Computed values

Task: estimate the r2SCAN on r2SCAN+rVV10 geometries result for the reaction Si-N + HBr → Si-Br + H-N of one molecule with one Si-N bond in hydrogenated amorphous SiCN with 39 atomic percent hydrogen (simulated as Si₃₆N₂₂C₂₈H₅₄) (at one 1.77 Å bond picked for a low transition state, with the attacked Si bonded to 1 H, 1 N and 2 C, and the leaving N to 1 H and 2 Si at angles of 114° and 121° to the bond) (remark: not checked against measurements; the glass is a bond-switching model).
Answer: relative energy ΔE of the reactant complex (free gas + empty glass = 0) -0.17 eV

Task: estimate the r2SCAN+rVV10 result for the reaction Si-CH3 + H2O → Si-OH + CH4 of one molecule with one Si-CH3 bond in organosilicate glass (SiCOH) with CH3/Si = 2/3 (Si₂₇C₁₈O₄₅H₅₄ model) (one bond chosen as representative, 1.84 Å long, coordination 3 O + 1 C at the attacked Si and 3 H + 1 Si at the leaving C, angles to the bond at that C 110°, 111°, 111°) (remark: not checked against measurements; the glass is a bond-switching model).
Answer: relative energy ΔE of the reactant complex (free gas + empty glass = 0) -0.39 eV